Compound  System  Functional  Remark  Shortest Mo-Mo bond distance [Å]  Maximum bond distance r_max(Mo–Mo) [Å]  Bond length between surface Mo and adsorbate Br [Å]
bare Mo(110)  surface Mo atom (bonded to 10 Mo, and to Br of the adsorbate; level with the adsorbate-free surface's top heavy atom; one of 4 alike) beside intact adsorbed HfBr4, coverage 0.89 per nm²  r2SCAN+rVV10  partly dissociated, with a bond stretched by over 18%  2.63  3.18  2.92